First-principles data

PET-OMAD-S (machine-learned potential) gives RhGa in P213, cubic (remark: without LO-TO splitting) a highest Γ-point phonon frequency of 252 cm-1. GFN1-xTB (tight binding) predicts that titanium nitride (+1% biaxial strain in the (110) plane) has a strain energy E_s of 2.589 meV atom⁻¹ and a half-trace of the in-plane stress tensor (compression negative) of 3.814 GPa. DFT (PBEsol) gives MoSiAs in P4/nmm, tetragonal a density ρ of 7.295 g/cm³, an average nearest-neighbour interatomic distance of 2.548 Å, a lattice parameter a of 3.439 Å, a length of lattice vector c of 7.657 Å and an average of the 9 shortest interatomic distances from the Mo site of 2.629 Å. DFT (PBE) gives YGa2 in P6/mmm, hexagonal (at 1 GPa) an electronic DOS in a window of about ±0.2 eV centered on the Fermi energy of 0.436 states/eV per atom and an average v_F of 6.218 10⁵ m/s.